Computed values

Task: estimate the PBE0 result for an oxygen divacancy in sinoite (disilicon dinitride oxide).
Answer: ε(0/2+) − E_v 1.68 eV, ε(-/0) − E_v 5.62 eV and ε(2-/-) − E_v 6.32 eV

Q: What does HSE06 hybrid DFT give for a (101)-oriented surface of zavaritskite (bismuth oxyfluoride) (P4/nmm, No. 129) (terminated by Bi over O, from the bulk band edges)?
A: The IP is 6.02 eV.